PBEsol on HSE06 geometries gives Li replacing Al in wurtzite aluminum nitride in P6$_3$mc, hexagonal (charge 0, spin 1, about Cs symmetry, nucleus: Li with 4 N at 1.90 to 2.29 Å, part of the defect, 2.2 Å from the atom with the most spin) a ⁷Li Fermi contact coupling A$_{iso}$ of -5.35 MHz, an axial component b of the ⁷Li hyperfine tensor (A∥ = A$_{iso}$ + 2b) of -0.80 MHz, a C$_Q$(⁷Li) of 0.34 MHz and a Voronoi spin population of the atom of 0.057 electrons.
r2SCAN on HSE06 geometries gives Li replacing Zn adjacent to Mg replacing Zn in monoclinic InGaZnO$_4$ (IGZO) in P2/m, monoclinic (Ga and Zn ordered in rows, charge 0, spin 1/2, about C1 symmetry, nucleus: Li with 4 O at 1.94 to 2.03 Å, part of the defect, 2.03 Å from the atom with the most spin) a ⁷Li Fermi contact coupling A$_{iso}$ of -2.62 MHz, an axial component b of the ⁷Li hyperfine tensor (A∥ = A$_{iso}$ + 2b) of 2.11 MHz, a C$_Q$(⁷Li) of -0.12 MHz and a Voronoi spin population of the atom of -0.005 electrons.
DD-PBE0 on HSE06 geometries gives Ca on Ga's site next to Li on Ga's site in wurtzite GaN in P63mc (charge -2, spin 1/2, about Cs symmetry, nucleus: Li with 4 N at 1.99 to 2.07 Å, part of the defect, 2.07 Å from the atom with the most spin) a ⁷Li Fermi contact coupling A$_{iso}$ of -3.57 MHz, an axial component b of the ⁷Li hyperfine tensor (A∥ = A$_{iso}$ + 2b) of 2.57 MHz, a C$_Q$(⁷Li) of -0.17 MHz and a Voronoi spin population of the atom of 0.003 electrons.
DFT-HSE06 predicts that Ca on Ga's site next to Li on Ga's site in β-Ga2O3 in C2/m (charge 0, spin 1/2, on the Ga site with 4 O at a mean 1.84 Å and the Ga site with 6 O at a mean 2.00 Å, about C1 symmetry, nucleus: Li with 4 O at 1.77 to 2.29 Å, part of the defect, 2.47 Å from the atom with the most spin) has a ⁷Li Fermi contact coupling A$_{iso}$ of -1.36 MHz, an axial component b of the ⁷Li hyperfine tensor (A∥ = A$_{iso}$ + 2b) of 2.24 MHz, a C$_Q$(⁷Li) of 0.39 MHz, an electric field gradient asymmetry parameter of 0.50 and a Voronoi spin population of the atom of -0.001 electrons.
PBEsol on HSE06 geometries predicts that Ti replacing Hf adjacent to a Li interstitial defect in monoclinic hafnium dioxide in P2$_1$/c, monoclinic (charge -1, spin 1, about C1 symmetry, nucleus: Li with 5 O at 1.88 to 2.14 Å, 1 Ti at 2.31 Å and 1 Hf at 2.67 Å, part of the defect, 2.31 Å from the atom with the most spin) has a ⁷Li Fermi contact coupling A$_{iso}$ of 9.28 MHz, an axial component b of the ⁷Li hyperfine tensor (A∥ = A$_{iso}$ + 2b) of 2.40 MHz, a C$_Q$(⁷Li) of -0.22 MHz and a Voronoi spin population of the atom of 0.049 electrons.
r2SCAN on HSE06 geometries predicts that Li replacing Mg adjacent to a H interstitial defect in periclase (magnesia) (charge -1, spin 1/2, about C3v symmetry, nucleus: Li with 1 H at 1.69 Å and 3 O at 2.00 Å, part of the defect, 1.69 Å from the atom with the most spin) (remark: this charge is never the stable one) has a ⁷Li Fermi contact coupling A$_{iso}$ of 13.6 MHz, an axial component b of the ⁷Li hyperfine tensor (A∥ = A$_{iso}$ + 2b) of 4.14 MHz, a C$_Q$(⁷Li) of -0.04 MHz and a Voronoi spin population of the atom of 0.012 electrons.